Calculated properties

PET-OMat-S (machine-learned potential) run on FePtNi2 [R-3m] finished: lowest ω_opt(Γ) (< 0 if imaginary) = 71.50 1/cm
PET-MAD-S 1.6 (machine-learned potential) run on La2GeMoN4 [P-6m2] finished: lowest ω_opt(Γ) (< 0 if imaginary) = -38.26 1/cm
CHGNet 0.3.0 (machine-learned potential) run on Na2CrFeF6 [C2/m] finished: lowest ω_opt(Γ) (< 0 if imaginary) = -236.9 1/cm
GGA-PBEsol run on ordered Mg0.25Zn0.75O [P3m1], -2% equibiaxial strain in (0001) finished: lowest ω_opt(Γ) (< 0 if imaginary) = 69.18 1/cm
GGA-PBEsol run on RuIrGeSi [P4mm], -0.5% equibiaxial strain in (001) finished: lowest ω_opt(Γ) (< 0 if imaginary) = 50.33 1/cm
GGA-PBEsol run on ordered Cs0.5K0.5Br [P-3m1], +0.75% equibiaxial strain in (0001) finished: lowest ω_opt(Γ) (< 0 if imaginary) = 51.91 1/cm, average high-frequency dielectric constant = 2.652
SevenNet-l3i5 (machine-learned potential) run on In6PAs5 [P3m1] finished: lowest ω_opt(Γ) (< 0 if imaginary) = 28.06 1/cm
DFT-LDA run on RuO2 [P42/mnm] finished: lowest ω_opt(Γ) (< 0 if imaginary) = 179.8 1/cm
PET-OMAD-S (machine-learned potential) run on Ti2V2CN [C2/m] finished: lowest ω_opt(Γ) (< 0 if imaginary) = -253.2 1/cm
GGA-PBEsol run on ordered SrZr0.5Ti0.5O3 [I4/m] finished: lowest ω_opt(Γ) (< 0 if imaginary) = -29.56 1/cm, average high-frequency dielectric constant = 5.384, n_∞ (orientational average) = 2.320, birefringence (n_e − n_o) = 0.019
PET-MAD-S 1.6 (machine-learned potential) run on Pb2SSe [R-3m], +0.75% biaxial strain in the (0001) plane finished: lowest ω_opt(Γ) (< 0 if imaginary) = 45.12 1/cm
Tersoff (force field) run on Si5C3 [P-43m], +3% equibiaxial strain in (001) finished: lowest ω_opt(Γ) (< 0 if imaginary) = 300.3 1/cm
PET-MAD-S 1.6 (machine-learned potential) run on Pb3S2Se [Immm], uniaxial ε_[100] = +1.5%, ε_⊥ = 0 finished: lowest ω_opt(Γ) (< 0 if imaginary) = -26.68 1/cm
r2SCAN meta-GGA run on hcp hafnium metal, +1.5% equibiaxial strain in (10-10) finished: lowest ω_opt(Γ) (< 0 if imaginary) = 77.95 1/cm
PET-OMAD-S (machine-learned potential) run on ScAl3C3 [P63/mmc], +1.5% biaxial strain in the (0001) plane finished: lowest ω_opt(Γ) (< 0 if imaginary) = 60.74 1/cm
MACE-MPA-0 (machine-learned potential) run on YLuAl2O6 [P-3m1], -3.6% biaxial strain in the (0001) plane, other dimensions held finished: lowest ω_opt(Γ) (< 0 if imaginary) = 99.68 1/cm
DFT-LDA run on ordered ZnSe0.5Te0.5 [P3m1], under uniaxial strain of +3% in the [0001] direction finished: lowest ω_opt(Γ) (< 0 if imaginary) = 46.73 1/cm
GGA-PBEsol run on BiTeI (bismuth tellurium iodide), freestanding sheet, under an in-plane biaxial strain of -1% finished: lowest ω_opt(Γ) (< 0 if imaginary) = 67.26 1/cm
PET-OMAD-S (machine-learned potential) run on ordered ZnS0.25Se0.5Te0.25 [I-4] finished: lowest ω_opt(Γ) (< 0 if imaginary) = 63.87 1/cm
GGA-PBEsol run on wurtzite indium mononitride finished: lowest ω_opt(Γ) (< 0 if imaginary) = 83.74 1/cm
SevenNet-l3i5+D3(BJ) (machine-learned potential) run on BaSrTe2O6 [Pm] finished: lowest ω_opt(Γ) (< 0 if imaginary) = 28.74 1/cm
GGA-PBEsol run on CaSeO4 (calcium selenate) [Cmcm] finished: lowest ω_opt(Γ) (< 0 if imaginary) = 46.38 1/cm, average high-frequency dielectric constant = 3.053, n_∞ (orientational average) = 1.747
MACE-MPA-0 (machine-learned potential) run on GaScO3 [R3] finished: lowest ω_opt(Γ) (< 0 if imaginary) = 128.8 1/cm
rigid-ion Morse (force field) run on tetragonal BaTiO3 [P4mm], +2.4% biaxial strain in the (100) plane, other dimensions held (remark: doubtful) finished: lowest ω_opt(Γ) (< 0 if imaginary) = 177.1 1/cm